Calculated properties

r2SCAN+rVV10 run on WCl5 adsorbed on W(110), with half a layer of O in threefold hollows (2×1), coverage 0.88 per nm², intact (remark: partly dissociated, with a bond stretched by over 18%; at best metastable, as a reacted form is lower in r2SCAN+rVV10) finished: shortest bond from adsorbate Cl to surface W = 2.51 Å, shortest bond from adsorbate W to surface O = 2.05 Å, largest change in W-Cl bond length on adsorption = 0.495 Å